clean Si(001)-2×1, with its top layer of Ge, reaction Si2H6(g) → Si2H5* + H* (dissociative adsorption) at the two atoms of one dimer (bare Ge and bare Ge), 2.36 nm² cell
functional: transition-state theory on r2SCAN+rVV10
remark: this method missed its lab check on barriers
log10 of the rate constant of crossing the barrier in s⁻¹ (from the adsorbed state, 800 °C): 9.8
log10 of the rate constant of crossing the barrier in s⁻¹ (from the adsorbed state, 1000 °C): 10.1

H-covered Si(110) surface, apart from the reacting sites, reaction SiH2Cl* → SiH* + HCl(g) (elimination from an adsorbed fragment; the group's Cl leaves with one of its own H atoms) at two bonded surface atoms (Si-SiH2Cl and Si-H), surface cell area 1.25 nm²
functional: transition-state theory on ωB97M-V//r2SCAN+rVV10 with a CCSD(T) cluster correction
remark: not checked against measurements; the products lie above the transition state
log10 of the rate constant of crossing the barrier in s⁻¹ (400 °C): -9.3
log10 of the rate constant of crossing the barrier in s⁻¹ (600 °C): -4.0
log10 of the rate constant of crossing the barrier in s⁻¹ (800 °C): -0.8
log10 of the rate constant of crossing the barrier in s⁻¹ (1000 °C): 1.5

otherwise H-passivated Ge(001)-2×1 surface, reaction GeH3* + H* → GeH2* + H2(g) (elimination from an adsorbed fragment; the group's H leaves with the other site's H) at the two atoms of one dimer (Ge-GeH3 and Ge-H), surface cell area 2.56 nm²
functional: transition-state theory on HSE06-D3(BJ)//r2SCAN+rVV10
remark: not checked against measurements; a lower path may exist; may be too high, as the path was followed without spin
log10 of the rate constant of crossing the barrier in s⁻¹ (300 °C): -3.8
log10 of the rate constant of crossing the barrier in s⁻¹ (400 °C): -1.1
log10 of the rate constant of crossing the barrier in s⁻¹ (500 °C): 0.9

α-cristobalite SiO2(101) with 4.9 Q3 silanols (single Si-OH) per nm², reaction O-TaCl4* + GeH4 → O-TaHCl3* + GeH3Cl (ligand swap with a co-reactant; following O-H* + TaCl5 → O-TaCl4* + HCl; the grafted Ta is bonded to one O and one OH of the surface), surface cell area 1.63 nm²
functional: transition-state theory on rev-vdW-DF2//r2SCAN+rVV10
remark: not checked against measurements; the products lie above the transition state
log10 of the rate constant of crossing the barrier in s⁻¹ (from the adsorbed state, 300 °C): 2.4
log10 of the rate constant of crossing the barrier in s⁻¹ (from the adsorbed state, 400 °C): 3.8